Simulation summary

compound & space group & case & method & remark & result \\
\hline
(100) PdAg5 surface & Cmmm & 6.1 Å film & vdW-DF2 & - & average DOS within approximately ±0.2 eV of the Fermi level 0.311 states/eV per atom \\
Sr2AuZn5 & P21/m & Pt substituting for Au, 1 in 4 & HSE06 & doubtful: it includes the strain energy of another functional's geometry & substitution energy E_sub -0.4 eV \\